Calculated properties

Crystal  Space group  Case  Functional  Result
bismuth iron oxide (Bi3FeO6)  P31c  -  r2SCAN  magnetic moment 0.0 μB/atom
magnesium cadmium zinc sulfide (Mg3CdZn2S6)  P3m1  -  PBEsol  lattice constant a 3.944 Å; lattice constant c 19.39 Å; density 3.232 g/cm³; mean distance to the nearest neighbour 2.389 Å
hafnium zirconium molybdenum nitride (Hf2Zr3MoN6)  Cm  (100) biaxial strain, ε = -1.5%  PBE  longest distance from Hf to its first shell of neighbours 2.327 Å; strain normal to the (100) plane 1.257 %
intermetallic Sc2GaBi3  P-6m2  (11-20) biaxial strain, ε = -2.25%  PBE  strain normal to the (11-20) plane 3.759 %